Computed values

Q: What does transition-state theory on optB88-vdW//r2SCAN+rVV10 give for the reaction EtOH → OEt* + H* (by O-H scission, opening one of the surface's Si-O bonds; EtOH = ethanol) on methylated amorphous SiO2 (a model of SiOCH), with 2.8 Si-CH3 and 1.4 OH per nm² (1.45 nm² cell, gas at 10 Pa) (remark: r2SCAN+rVV10 missed its lab check on sticking probabilities; one patch of a glass that a learned potential made; the product can fall back, so it assumes a further step that takes 1 s; the slab may have a lower form)?
A: The lg(r_net / s⁻¹) per site, competing pathways excluded, T = 150 °C is -4.4, the lg(r_net / s⁻¹) per site, competing pathways excluded, T = 250 °C is -6.0, the lg(r_net / s⁻¹) per site, competing pathways excluded, T = 350 °C is -7.1 and the lg(r_net / s⁻¹) per site, competing pathways excluded, T = 450 °C is -7.9.

Q: What does transition-state theory on r2SCAN+rVV10 give for the reaction O-H* + Mo(NtBu)2(NMe2)2 → O-Mo(NtBu)2(NMe2)* + HNMe2 (Mo(NtBu)2(NMe2)2 = bis(tert-butylimido)bis(dimethylamido)molybdenum) on amorphous Ta2O5 with 4.7 OH per nm² (1.27 nm² cell, gas at 10 Pa) (remark: this method missed its lab check on sticking probabilities; a lower, reacted state exists; an upper limit; crowded by its periodic images; no saddle was found; one patch of a glass that a learned potential made; the slab has a lower form)?
A: The lg(r_net / s⁻¹) per site, competing pathways excluded, T = 150 °C is 4.2, the lg(r_net / s⁻¹) per site, competing pathways excluded, T = 250 °C is 4.1, the lg(r_net / s⁻¹) per site, competing pathways excluded, T = 350 °C is 4.1 and the lg(r_net / s⁻¹) per site, competing pathways excluded, T = 450 °C is 4.0.

Task: estimate the transition-state theory on optB88-vdW//r2SCAN+rVV10 result for the reaction Ta(NMe2)5 → TaC8H24N4* + C2H6N* (Ta(NMe2)5 = pentakis(dimethylamido)tantalum) on clean Mo(110) surface (1.12 nm² cell, gas at 10 Pa) (remark: r2SCAN+rVV10 missed its lab check on sticking probabilities; the adsorbed molecule has a nearly broken bond; the saddle may be that of another motion; with estimated vibrations).
Answer: lg(r_net / s⁻¹) per site, competing pathways excluded, T = 150 °C 3.2, lg(r_net / s⁻¹) per site, competing pathways excluded, T = 250 °C 4.0, lg(r_net / s⁻¹) per site, competing pathways excluded, T = 350 °C 4.0 and lg(r_net / s⁻¹) per site, competing pathways excluded, T = 450 °C 3.6

Q: What does transition-state theory on optB88-vdW//r2SCAN+rVV10 give for the reaction [C7H5O2]* + Ru(tmm)(CO)3 → [C7H5O2]Ru(tmm)(CO)2* + CO (Ru(tmm)(CO)3 = tricarbonyl(trimethylenemethane)ruthenium) at a full inhibitor layer of benzoic acid (bound by PhCOOH + NH2* → C7H5O2* + NH3; 4.3 per nm²), less one molecule per cell, on a-Si3N4 with 4.3 NH2/nm² and 4.3 NH/nm² (1.16 nm² cell, gas at 10 Pa) (remark: not checked against measurements; its edge-sharing tetrahedra may be unusually reactive; one patch of a glass that a learned potential made; the slab has a lower form; with estimated vibrations)?
A: The lg(r_net / s⁻¹) per site, competing pathways excluded, T = 150 °C is -13.6, the lg(r_net / s⁻¹) per site, competing pathways excluded, T = 250 °C is -11.1 and the lg(r_net / s⁻¹) per site, competing pathways excluded, T = 350 °C is -9.3.

Task: estimate the transition-state theory on optB88-vdW//r2SCAN+rVV10 result for the reaction Hf(MeCp)2Me(OMe) → Hf(MeCp)2(OMe)* + Me* (Hf(MeCp)2Me(OMe) = methoxo(methyl)bis(methylcyclopentadienyl)hafnium) at a full inhibitor layer of aniline (bound by aniline → C6H6N* + ½ H2; 5.4 per nm²), less one molecule per cell, on clean Cu(111) surface (1.48 nm² cell, gas at 10 Pa) (remark: not checked against measurements; a lower path may exist; a surface atom is drawn up, over an unknown barrier; from a constrained structure, not a true saddle; the product can fall back, so it assumes a further step that takes 1 s; with estimated vibrations).
Answer: lg(r_net / s⁻¹) per site, competing pathways excluded, T = 150 °C -27.6, lg(r_net / s⁻¹) per site, competing pathways excluded, T = 250 °C -25.3 and lg(r_net / s⁻¹) per site, competing pathways excluded, T = 350 °C -23.7

Task: estimate the transition-state theory on rev-vdW-DF2//r2SCAN+rVV10 result for the reaction C4H12NOSi* + H2O → C4H13NOSi + OH* at a full inhibitor layer of bis(dimethylamino)dimethylsilane (bound by SiMe2(NMe2)2 + H* → SiC4H12N* + C2H7N; 1.4 per nm²) on Cu2O(100) with 5.6 bridging OH per nm² (a model of copper's native oxide) (1.43 nm² cell, gas at 10 Pa) (remark: r2SCAN+rVV10 missed its lab check on layers' densities and losses; the saddle may be that of another motion).
Answer: lg(r_net / s⁻¹) per site, competing pathways excluded, T = 150 °C -9.1, lg(r_net / s⁻¹) per site, competing pathways excluded, T = 250 °C -7.0, lg(r_net / s⁻¹) per site, competing pathways excluded, T = 350 °C -5.6 and lg(r_net / s⁻¹) per site, competing pathways excluded, T = 450 °C -4.5

Task: estimate the transition-state theory on HSE06-D3(BJ)//r2SCAN+rVV10 result for the reaction O-[C6H15Si]* + MoCl5 → O-MoCl4* + [C6H15Si]Cl at a full inhibitor layer of butyl(dimethylamino)dimethylsilane (bound by SiMe2(nBu)(NMe2) + H* → SiC6H15* + C2H7N; 2.7 per nm²), less one molecule per cell, on amorphous Al2O3 with 7.2 OH/nm² (1.11 nm² cell, gas at 10 Pa) (remark: not checked against measurements; from a constrained structure, not a true saddle; one patch of a glass that a learned potential made; the reference layer relaxed to a lower form; the slab has a lower form; the true top may be higher; with estimated vibrations).
Answer: lg(r_net / s⁻¹) per site, competing pathways excluded, T = 250 °C -4.3, lg(r_net / s⁻¹) per site, competing pathways excluded, T = 400 °C -3.7 and lg(r_net / s⁻¹) per site, competing pathways excluded, T = 550 °C -3.3

Q: What does transition-state theory on r2SCAN+rVV10 give for the reaction HfCl4 → HfCl3* + Cl* at a full inhibitor layer of acetylacetone (enol) (bound by Hacac → C5H7O2* + ½ H2; 2.5 per nm²) on bare Ru(0001) (1.57 nm² cell, gas at 10 Pa) (remark: not checked against measurements; the inhibitors move aside, over an unknown barrier; the product can fall back, so it assumes a further step that takes 1 s; with estimated vibrations)?
A: The lg(r_net / s⁻¹) per site, competing pathways excluded, T = 150 °C is -2.8, the lg(r_net / s⁻¹) per site, competing pathways excluded, T = 250 °C is -3.5 and the lg(r_net / s⁻¹) per site, competing pathways excluded, T = 350 °C is -5.0.

Task: estimate the transition-state theory on r2SCAN+rVV10 result for the reaction Si2Cl6 → Si(SiCl3)Cl2* + Cl* at a full inhibitor layer of aniline (bound by aniline → C6H6N* + ½ H2; 2.0 per nm²) on clean W(110) surface (1.48 nm² cell, gas at 10 Pa) (remark: not checked against measurements; from a constrained structure, not a true saddle; other bonds change too; the product can fall back, so it assumes a further step that takes 1 s; with estimated vibrations).
Answer: lg(r_net / s⁻¹) per site, competing pathways excluded, T = 250 °C 0.0, lg(r_net / s⁻¹) per site, competing pathways excluded, T = 400 °C -0.1 and lg(r_net / s⁻¹) per site, competing pathways excluded, T = 550 °C -0.3

Task: estimate the transition-state theory on rev-vdW-DF2//r2SCAN+rVV10 result for the reaction Ge2H6 → GeH2(GeH3)* + H* (opening one of the surface's Si-Ge bonds) on Si0.5Ge0.5(100)-(2×1) with the dangling bond of each dimer atom saturated by one H (1.22 nm² cell, gas at 10 Pa) (remark: this method missed its lab check on sticking probabilities; one random arrangement of the alloy; with estimated vibrations).
Answer: lg(r_net / s⁻¹) per site, competing pathways excluded, T = 150 °C -17.2, lg(r_net / s⁻¹) per site, competing pathways excluded, T = 250 °C -13.7, lg(r_net / s⁻¹) per site, competing pathways excluded, T = 350 °C -11.4 and lg(r_net / s⁻¹) per site, competing pathways excluded, T = 450 °C -9.7

Task: estimate the transition-state theory on optB88-vdW//r2SCAN+rVV10 result for the reaction [C2H3O2]* + Hf(NMe2)4 → NMe2* + [C2H3O2]Hf(NMe2)3* (Hf(NMe2)4 = tetrakis(dimethylamido)hafnium) at a full inhibitor layer of acetic acid (bound by AcOH + OH* → C2H3O2* + H2O; 4.1 per nm²) on amorphous MoO3 with 4.1 × 10¹⁴ OH/cm² (model of Mo native oxide) (1.46 nm² cell, gas at 10 Pa) (remark: not checked against measurements; a lower path may exist; a structure isn't fully relaxed; from a constrained structure, not a true saddle; includes a rearrangement of the surface; one patch of a glass that a learned potential made; the product can fall back, so it assumes a further step that takes 1 s; the reference layer relaxed to a lower form; with estimated vibrations).
Answer: lg(r_net / s⁻¹) per site, competing pathways excluded, T = 150 °C -2.3, lg(r_net / s⁻¹) per site, competing pathways excluded, T = 250 °C -4.5 and lg(r_net / s⁻¹) per site, competing pathways excluded, T = 350 °C -6.4

Q: What does transition-state theory on optB88-vdW//r2SCAN+rVV10 give for the reaction butanal → C4H8O* (in which its C bonds to the surface's N) on bare TiN(100) slab (1.16 nm² cell, gas at 10 Pa) (remark: r2SCAN+rVV10 missed its lab check on sticking probabilities; the path was followed in a higher electronic state; the product can fall back, so it assumes a further step that takes 1 s; with estimated vibrations)?
A: The lg(r_net / s⁻¹) per site, competing pathways excluded, T = 150 °C is -3.4, the lg(r_net / s⁻¹) per site, competing pathways excluded, T = 250 °C is -4.1, the lg(r_net / s⁻¹) per site, competing pathways excluded, T = 350 °C is -5.6 and the lg(r_net / s⁻¹) per site, competing pathways excluded, T = 450 °C is -6.8.

Task: estimate the transition-state theory on optB88-vdW//r2SCAN+rVV10 result for the reaction MoO2Cl* + H2 → MoHOCl(OH)* on non-crystalline TiO2 with 4.1 OH nm⁻², on which O-H* + MoO2Cl2 → O-MoO2Cl* + HCl has taken place (1.46 nm² cell, gas at 10 Pa) (remark: not checked against measurements; one patch of a glass that a learned potential made; the precursor's own reaction is doubtful; the product can fall back, so it assumes a further step that takes 1 s; with estimated vibrations).
Answer: lg(r_net / s⁻¹) per site, competing pathways excluded, T = 150 °C -17.2, lg(r_net / s⁻¹) per site, competing pathways excluded, T = 250 °C -15.2, lg(r_net / s⁻¹) per site, competing pathways excluded, T = 350 °C -14.7 and lg(r_net / s⁻¹) per site, competing pathways excluded, T = 450 °C -14.4

Task: estimate the transition-state theory on rev-vdW-DF2//r2SCAN+rVV10 result for the reaction [C11H19O2]* + HfCp(NMe2)3 → NMe2* + [C11H19O2]Hf(C5H5)(NMe2)2* (HfCp(NMe2)3 = (cyclopentadienyl)tris(dimethylamido)hafnium) at a full inhibitor layer of 2,2,6,6-tetramethyl-3,5-heptanedione (enol) (bound by Hthd + OH* → C11H19O2* + H2O; 1.7 per nm²), less one molecule per cell, on amorphous HfO2 with 6.7 OH/nm² (1.19 nm² cell, gas at 10 Pa) (remark: not checked against measurements; a product has no bond to the surface, and might desorb; from a constrained structure, not a true saddle; one patch of a glass that a learned potential made; with estimated vibrations).
Answer: lg(r_net / s⁻¹) per site, competing pathways excluded, T = 150 °C -25.3, lg(r_net / s⁻¹) per site, competing pathways excluded, T = 250 °C -21.3 and lg(r_net / s⁻¹) per site, competing pathways excluded, T = 350 °C -18.6

Q: What does transition-state theory on ωB97M-V//r2SCAN+rVV10 give for the reaction OH* + BuPO3H2 → O2P(OH)Bu* + H2O (BuPO3H2 = butylphosphonic acid) on amorphous WO3, OH coverage 4.1 nm⁻² (native WOx model) (1.46 nm² cell, gas at 10 Pa) (remark: r2SCAN+rVV10 missed its lab check on sticking probabilities; an upper limit; from a constrained structure, not a true saddle; one patch of a glass that a learned potential made; with estimated vibrations)?
A: The lg(r_net / s⁻¹) per site, competing pathways excluded, T = 150 °C is -0.5, the lg(r_net / s⁻¹) per site, competing pathways excluded, T = 250 °C is 1.2, the lg(r_net / s⁻¹) per site, competing pathways excluded, T = 350 °C is 0.5 and the lg(r_net / s⁻¹) per site, competing pathways excluded, T = 450 °C is -0.1.

Task: estimate the transition-state theory on optB88-vdW//r2SCAN+rVV10 result for the reaction Ge-H* + SiH3Cl → Ge-SiH3* + HCl on H-capped germanium (100)-(2×1) surface, one H on each atom of the dimers (1.28 nm² cell, gas at 10 Pa) (remark: r2SCAN+rVV10 missed its lab check on sticking probabilities; with estimated vibrations).
Answer: lg(r_net / s⁻¹) per site, competing pathways excluded, T = 150 °C -13.2, lg(r_net / s⁻¹) per site, competing pathways excluded, T = 250 °C -10.3, lg(r_net / s⁻¹) per site, competing pathways excluded, T = 350 °C -8.3 and lg(r_net / s⁻¹) per site, competing pathways excluded, T = 450 °C -6.9